Simulation summary

conversion of HCl and Zr(OH)3(OZrF3) to ZrF3Cl and Zr(OH)4 in an aqueous medium, 1 M undissociated species in pure water, implicit solvent only; ωB97M-V/SMD//B3LYP-D4 (remark: checked against only a few measurements); Gibbs energy of reaction at 25 °C -3.2 kJ/mol; electronic energy of reaction 6.1 kJ/mol
rutile TiO2 with 2 Al for Ti and 1 O vacancy in 8 formula units, lowest arrangement found, (101) film strained 50% of the way to the lattice of SnO2, space group P1; DD-PBE0 on r2SCAN+rVV10 geometries (remark: not checked against measurements); computed band gap 3.80 eV
a-InGaZnO4 (low density, 4.75 g/cc), O atom (neighbours Ga at 1.82 Å (which has 4 O), Zn at 1.95 Å (4 O), In at 2.08 Å (5 O)), melt-quench model no. 4, without defects, 1 eV smearing, energy calibration from the experimental ZnO peak position; LAK with a full core hole on r2SCAN geometries (remark: not checked against measurements; a learned potential made the glass); peak cross-section of the O K-edge absorption (1st of 4 peaks) 0.98 Mb; peak cross-section of the O K-edge absorption (2nd of 4 peaks) 0.82 Mb; peak cross-section of the O K-edge absorption (3rd of 4 peaks) 0.69 Mb; peak cross-section of the O K-edge absorption (4th of 4 peaks) 0.55 Mb
reaction MoO2Cl2(g) + 2 NH3(g) → Mo(s) + N2(g) + 2 HCl(g) + 2 H2O(g); rev-vdW-DF2 (remark: this method missed its lab check, putting depositions too far uphill); electronic reaction energy 2.19 eV; reaction free energy with each gas at 1 bar (200 °C) 0.71 eV; reaction free energy with each gas at 1 bar (300 °C) 0.45 eV; reaction free energy with each gas at 1 bar (400 °C) 0.19 eV